Computed values

Within DD-PBE0 on HSE06 geometries, an In-vacancy complex (In_Si–V_Si) in diamond cubic silicon (space group Fd-3m, cubic) (charge -1, spin 1, about D3d symmetry, nucleus: Si with 3 Si at 2.35 to 2.39 Å and 1 In at 2.83 Å, with the most spin, mean of 6 alike) (remark: the isotropic part lacks core polarization) is found to have a ²⁹Si isotropic hyperfine coupling constant of -86.2 MHz and a ²⁹Si anisotropic hyperfine parameter b (with A∥ = a + 2b) of -10.1 MHz.